Zr2CrCaN4 [Cmcm, no. 63] / r²SCAN + spin-orbit coupling / orbital magnetic moment of chromium with spins along the b axis -0.023 μB / orbital moment μL of Cr for spins parallel to the a axis -0.017 μB